formula, case, method, result
second transition state in the aqueous cleavage of the In-N bond of In(NH2)2(NH3)-NHIn(NH2)2(NH3) (a cluster model of InN) by H2O2 (keeping its O-O bond), "3 further explicit waters, etchant at 1 mol/L, a path on which the metal first binds the new group; at this point: In-N breaks", ωB97M-V/SMD//B3LYP-D4, Wiberg bond order (WBO) of the indium–nitrogen bond to the leaving group 0.14; IAO charge on the central In atom 1.44 e; IAO charge q(N) of the leaving atom -1.02 e
the intermediate in the aqueous cleavage of the In-N bond of In(OH)2(H2O)-NHIn(OH)2(H2O) (a cluster model of InN) by H2O2 (keeping its O-O bond), "3 further explicit waters, etchant at 1 mol/L, a path on which the metal first binds the new group; at this point: with the bond whole and a new group other than water on the metal", ωB97M-V/SMD//B3LYP-D4, Wiberg bond order (WBO) of the indium–nitrogen bond to the leaving group 0.40